Calculated properties

crystal, space group, system, method, ΔHf [eV atom⁻¹], experimental value
Ca3Al2O6, R-3, -, HSE, -3.04, Ca3Al2O6 (Pa-3): formation enthalpy = -3.3805 eV/atom (298.15 K)
AlB2-type hafnium diboride, "P6/mmm, hexagonal", -, r²SCAN, -1.07, formation enthalpy = -80 kcal/mol (298 K)
RbSn3As3, "Pnma, orthorhombic", -, r²SCAN+rVV10, -0.33, -
Bi2SnTe4, R-3m, -, rev-vdW-DF2, -0.25, "formation enthalpy = -170.5 kJ/mol (298 K, EMF)"
Bi2Te, P-3m1, -, optB86b-vdW, -0.12, -
Hf2GaC, "P63/mmc, hexagonal", -, r²SCAN, -0.86, -
NaHg7, Fm-3m, -, r²SCAN, -0.10, -
YVO2(SeO3)2, "Aem2, orthorhombic", -, HSE06+D3, -1.90, -
Hf2Pt3, "I4/mmm, tetragonal", -, r²SCAN, -1.18, -
Sr4AuZn3, "P4/mmm, tetragonal", -, r²SCAN, -0.31, -
Au5ZnGa, "Cmcm, orthorhombic", -, r²SCAN, -0.13, -
Ge3As2Te6, R-3m, -, r²SCAN+D4, 0.00, -
BaY2(SeO3)4, "P-1, triclinic", -, r²SCANh, -2.02, -
calcite-type vanadium(III) borate, -, -, r²SCAN+U, -2.64, -
LaNi2AsN, "Cmcm, orthorhombic", -, r²SCAN, -0.83, -
Li6ZnO4, "P42/nmc, tetragonal", -, r²SCAN, -1.94, -
Sc2CoIn, P4/mmm, -, r²SCAN+rVV10, -0.47, -
Ni5O4(AsO4)2, "C2/m, monoclinic", -, r²SCAN, -1.15, -
Zr5Ge2Sb2, "P21/c, monoclinic", no spin, r²SCAN+rVV10, -0.92, -
scheelite-type lanthanum orthoarsenate, -, -, r²SCANh, -2.63, LaAsO4 (P21/c): formation enthalpy = -1556.9 kJ/mol (298 K)
Nb2O2(S2O5)(SO3)2, Pc, -, r²SCAN, -1.71, -
magnesium zirconium trioxide, "R3c, rhombohedral", -, r²SCANh, -3.41, -
TbFe2B2, "I4/mmm, tetragonal", -, r²SCAN, -0.34, -
Ti4Zn3Al, "Pmmm, orthorhombic", -, GGA-PBEsol, -0.26, -